DFT results

Crystal & Space group & Case & Theory & Result & experimental value \\
\hline
nickel antimonide & Fm$\bar{3}$m, #225 & - & PBEsol & crystal density 8.618 g/cm³; average nearest-neighbor distance 2.591 Å; unit-cell parameter a 5.181 Å; minimum distance from Ni to any other atom 2.591 Å & NiSb (hexagonal, P63/mmc): density = 8.74 g/cm³ (298 K) \\
alpha-alumina & - & - & PBE & crystal density 3.868 g/cm³; average nearest-neighbor distance 1.874 Å; unit-cell parameter a 4.808 Å; c-axis length 13.12 Å; average distance from the Al site to its 6 nearest neighbors 1.932 Å & density = 3.97 g/cm³ (α, theoretical density), a = 4.759 Å (α (corundum)) \\
silicon carbide & P$\bar{6}$m2, #187 & - & PBE & crystal density 3.619 g/cm³; average nearest-neighbor distance 2.099 Å; unit-cell parameter a 2.871 Å; c-axis length 2.577 Å; minimum distance from Si to any other atom 2.099 Å & SiC (mixed 4H and 6H, P63mc): density = 3.21 g/cm³ (ceramic, sintered with 1.5 wt% C added, about 0.6 wt% O in powder) \\
lead scandium tantalate & P4/mmm, #123 & - & LDA & crystal density 9.397 g/cm³; average nearest-neighbor distance 2.123 Å; unit-cell parameter a 4.009 Å; c-axis length 8.094 Å; average distance from the Pb site to its 12 nearest neighbors 2.854 Å & - \\
CrTaTe4 & Cmmm & - & PBEsol & crystal density 7.709 g/cm³; average nearest-neighbor distance 2.654 Å; unit-cell parameter a 9.101 Å; lattice constant b 9.273 Å; c-axis length 3.794 Å; average distance from the Te site to its 3 nearest neighbors 2.686 Å & - \\
LiInAuSn & F$\bar{4}$3m, #216 & - & r²SCAN & crystal density 8.885 g/cm³; average nearest-neighbor distance 2.983 Å; unit-cell parameter a 6.890 Å; average distance from the In site to its 8 nearest neighbors 2.983 Å & - \\
Nb & Fm-3m & - & PBEsol & crystal density 8.538 g/cm³; average nearest-neighbor distance 2.945 Å; unit-cell parameter a 4.165 Å; average distance from the Nb site to its 12 nearest neighbors 2.945 Å & Nb (Im-3m): density = 8.55 g/cm³ (298 K) \\
VSSe & P63mc & - & PBE+D3(BJ) & crystal density 5.033 g/cm³; average nearest-neighbor distance 2.383 Å; unit-cell parameter a 3.212 Å; c-axis length 11.96 Å; average distance from the V site to its 6 nearest neighbors 2.409 Å & - \\
SnSi$_{7}$ & Cm, #8 & - & r²SCAN & crystal density 3.016 g/cm³; average nearest-neighbor distance 2.381 Å; unit-cell parameter a 14.66 Å; lattice constant b 3.922 Å; c-axis length 6.808 Å; interaxial angle β in the conventional cell 117.5 ° & - \\
In4As3N & P-43m & - & PBE & crystal density 5.650 g/cm³; average nearest-neighbor distance 2.424 Å; unit-cell parameter a 5.898 Å; average distance from the N site to its 4 nearest neighbors 2.285 Å & - \\
Sc$_{2}$YGaSiO$_{8}$ & Cm, #8 & - & PBEsol & crystal density 4.442 g/cm³; average nearest-neighbor distance 1.915 Å; unit-cell parameter a 12.58 Å; lattice constant b 3.050 Å; c-axis length 9.721 Å; interaxial angle β in the conventional cell 125.8 ° & - \\
TiW$_{3}$Co$_{8}$ & P$\bar{4}$m2, #115 & - & PBEsol & crystal density 12.64 g/cm³; average nearest-neighbor distance 2.437 Å; unit-cell parameter a 4.634 Å; c-axis length 6.549 Å; average distance from the W site to its 16 nearest neighbors 2.744 Å & - \\
Li6InAuS4 & R-3 & - & PBEsol & crystal density 3.701 g/cm³; average nearest-neighbor distance 2.377 Å; unit-cell parameter a 6.508 Å; c-axis length 17.67 Å; average distance from the Li site to its 6 nearest neighbors 2.671 Å & - \\
SrPbSn$_{2}$O$_{6}$ & P4/mmm, #123 & - & PBE & crystal density 7.463 g/cm³; average nearest-neighbor distance 2.227 Å; unit-cell parameter a 4.119 Å; c-axis length 8.239 Å; average distance from the Sn site to its 6 nearest neighbors 2.060 Å & - \\
Zr$_{4}$Co$_{7}$Ge$_{6}$ & Im$\bar{3}$m, #229 & -1.5% uniaxial deformation along [001] & PBE & crystal density 8.281 g/cm³; average nearest-neighbor distance 2.508 Å; minimum distance from Ge to its nearest neighbors 2.413 Å; maximum distance from Ge to its first-shell neighbors 2.866 Å; average transverse strain 0.435 % & - \\
HfZr$_{3}$N$_{4}$ & P$\bar{6}$m2, #187 & - & r²SCAN & crystal density 8.844 g/cm³; average nearest-neighbor distance 2.280 Å; unit-cell parameter a 3.173 Å; c-axis length 21.89 Å & - \\